- clean (1̄11) facet of m-ZrO₂, etch step (*F)3(*O)2(*OH)ZrF → the surface without it + ZrF4(g) (ZrF4 leaving; once the site has reacted with 4 HF), in-plane supercell area: 1.33 nm2: HSE06-D3(BJ)//r2SCAN+rVV10 (remark: not checked against measurements) reaction energy including product desorption 3.78 eV
- bare molybdenum(110), reaction C4H10O3P* + H2O → BuPO3H2 + OH* at a full inhibitor layer of butylphosphonic acid (bound by BuPO3H2 → PC4H10O3* + ½ H2; 5.9 per nm²), 1.54 nm² periodic slab model: RPBE//r2SCAN+rVV10 (remark: r2SCAN+rVV10 missed its lab check on layers' densities and losses) reaction energy with the products still adsorbed, referenced to the separated reactants 1.31 eV, reaction energy to the fully separated products, referenced to the separated reactants -2.69 eV, overall reaction energy, separated reactants to separated products (annealed surface) -2.80 eV, byproduct desorption energy, E_des -4.01 eV
- dissociation of adsorbed SiBr₂Cl₂ into SiBrCl₂* and Br* on Si-terminated Mo₅Si₃(110): RPBE//rev-vdW-DF2 (remark: not checked against measurements) reaction energy with each species adsorbed separately -1.12 eV
- elementary step SiF₃I* + * → SiF₂I* + F* on C54-TiSi₂(111) with Si termination: r2SCAN+rVV10//rev-vdW-DF2 (remark: not checked against measurements) reaction energy with each species adsorbed separately -0.23 eV
- CH₂CHCC(ad) → CHCHCC(ad) + H(ad) on β-Mo₂N(001) (Mo/N-terminated): RPBE//rev-vdW-DF2 (remark: not checked against measurements; the program warned about an electronic state) reaction energy with each species adsorbed separately 0.17 eV
- CH₂CHCC* → CHCHCC* + H* on Al/Ir-terminated IrAl(110): r2SCAN+rVV10//rev-vdW-DF2 (remark: not checked against measurements) reaction energy with each species adsorbed separately -0.40 eV
- Al–ligand bond cleavage in adsorbed Al(N(CH₃)₂)3Br yielding surface-bound Al(N(CH₃)₂)2Br and N(CH₃)₂ fragments on Al-terminated Al₃Ti(110): optB88-vdW//rev-vdW-DF2 (remark: this method puts whole depositions too far uphill) reaction energy with each species adsorbed separately -0.86 eV
- formation of Ir(1,5-COD)* and cyclo[C(CHCH₃)CHCHCHCH]* from Ir(cyclo[C(CHCH₃)CHCHCHCH])(1,5-COD)* on Ir(111), cod: 1,5-cyclooctadiene: rev-vdW-DF2 (remark: this method puts whole depositions too far uphill) reaction energy with each species adsorbed separately -0.49 eV
- the reaction WF6* + B* → WF5* + BF* on W(110): optB88-vdW//rev-vdW-DF2 (remark: this method puts whole depositions too far uphill; an adsorbed state has a lower form, perhaps behind a barrier) reaction energy with each species adsorbed separately -2.28 eV
- Ti(NH₂)Br₂* → Ti(NH)Br₂* + H* on N/Ti-terminated TiN(100): r2SCAN+rVV10//rev-vdW-DF2 (remark: this method puts whole depositions too far uphill) reaction energy with each species adsorbed separately 0.24 eV
- elementary step CH₃C(C)CHC(C)CH₂* + * → CH₃C(C)CHC(C)CH* + H* on Ru(0001): r2SCAN+rVV10//rev-vdW-DF2 (remark: not checked against measurements) reaction energy with each species adsorbed separately 0.21 eV
- amorphous Al2O3 with 7.2 OH per nm², reaction Mo(MeCp)(CO)2(NO) → Mo(MeCp)(CO)(NO)* + CO (Mo(MeCp)(CO)2(NO) = dicarbonyl(methylcyclopentadienyl)(nitrosyl)molybdenum) at a full inhibitor layer of aniline (bound by aniline + OH* → C6H6N* + H2O; 4.5 per nm²), less one molecule per cell,, 1.11 nm² cell: rev-vdW-DF2//r2SCAN+rVV10 (remark: not checked against measurements; one patch of a glass that a learned potential made; the slab has a lower form) reaction energy to the fully separated products, referenced to the separated reactants 2.24 eV
- dehydrated amorphous SiO₂ with 1.4 free OH groups per nm² and strained, exposed Si atoms, reaction MoOCl4 → MoOCl2* + Cl* + Cl* (in which further bonds part too, opening one of the surface's Si-O bonds), 1.45 nm² periodic slab model: rev-vdW-DF2//r2SCAN+rVV10 (remark: not checked against measurements; one patch of a glass that a learned potential made; other bonds change too; the slab has a lower form) reaction energy with the products still adsorbed, referenced to the separated reactants -3.34 eV
- reaction cyclo[CH(SiH)CHCHCHCH]* → cyclo[CH(Si)CHCHCHCH]* + H* on Si-terminated TiSi(210) (axes b < c < a): RPBE//rev-vdW-DF2 (remark: not checked against measurements) reaction energy with each species adsorbed separately 0.26 eV
- the reaction Ta(N(CH3)2)3(NH3)* → Ta(N(CH3)2)2(NH3)* + N(CH3)2* on N-terminated ε-TaN(10-11): optB88-vdW//rev-vdW-DF2 (remark: this method puts whole depositions too far uphill) reaction energy with each species adsorbed separately -0.98 eV
- bare WC(0001), ending in W, reaction MoCl5 → MoCl4* + Cl* at a full inhibitor layer of aniline (bound by aniline → C6H6N* + ½ H2; 3.4 per nm²), less one molecule per cell,, 0.88 nm² periodic slab model: r2SCAN+rVV10 (remark: not checked against measurements) reaction energy with the products still adsorbed, referenced to the separated reactants -3.82 eV
- the reaction CH3CH(CH3)NCHCH3* → CH3CH(CH3)NCCH3* + H* on Al-terminated θ-CuAl2(001): r2SCAN+rVV10//rev-vdW-DF2 (remark: not checked against measurements) reaction energy with each species adsorbed separately 0.97 eV
- decomposition of adsorbed SiBr₂Cl₂ to adsorbed SiBr₂Cl and adsorbed Cl on the silicon-terminated (101̄1) face of hexagonal MoSi₂: optB88-vdW//rev-vdW-DF2 (remark: not checked against measurements; the surface itself rearranges) reaction energy with each species adsorbed separately -0.85 eV
- the reaction AlCl3* + NiCl2* → AlCl4* + NiCl* on Al/Ni-terminated NiAl(110): r2SCAN+rVV10//rev-vdW-DF2 (remark: this method puts whole depositions too far uphill) reaction energy with each species adsorbed separately 0.67 eV
- Si(111) with a monolayer of H (one on each outermost Si atom), etch step (*Si)SiH2(OH) + H(g) → *Si• + SiH3(OH)(g) (H• breaking the last Si-Si back bond), lateral cell size: 1.15 nm²: HSE06-D3(BJ)//r2SCAN+rVV10 (remark: not checked against measurements) E_rxn (non-interacting products minus non-interacting reactants) -0.77 eV
- dissociation step *Al(CH₃)₃Cl → *Al(CH₃)₂Cl + *CH₃ on the (110) facet of RhAl terminated by both Al and Rh: optB88-vdW//rev-vdW-DF2 (remark: this method puts whole depositions too far uphill; a pose with a barely broken bond is lower) reaction energy with each species adsorbed separately -0.65 eV
- amorphous MgSiO3, reaction Mg-O + HF → Mg-F + H-O of one molecule with one Mg-O bond, at one 1.86 Å bond picked for a low transition state, with the attacked Mg bonded to 5 O, and the leaving O to 1 Si and 1 Mg at an angle of 148° to the bond: PBE0-D3(BJ) on r2SCAN+rVV10 geometries (remark: the same calculation in r2SCAN+rVV10 missed its lab check on reaction energies; a learned potential made the glass; the search is unsure in glasses with a metal; the molecule falls apart with no barrier; the attacked bond doesn't fully break) Δ_rE relative to the infinitely separated molecule and glass, negative if exoergic -0.73 eV
- N₂H₄* → NH₂NH* + H* on Rh(211) precovered with 9.4 NH/nm², periodic surface cell of 1.07 square nanometres: RPBE//rev-vdW-DF2 (remark: not checked against measurements) reaction energy with each species adsorbed separately 0.12 eV
- amorphous TiO2 with 4.1 OH per nm², reaction O-[C5H13O2Si]* + Hf(NMe2)4 → O-Hf(NMe2)3* + [C5H13O2Si]NMe2 (Hf(NMe2)4 = tetrakis(dimethylamido)hafnium) at a full inhibitor layer of trimethoxy(propyl)silane (bound by Si(nPr)(OMe)3 + H* → SiC5H13O2* + CH4O; 2.0 per nm²), 1.46 nm² cell: r2SCAN+rVV10 (remark: not checked against measurements; one patch of a glass that a learned potential made) reaction energy with the products still adsorbed, referenced to the separated reactants -1.04 eV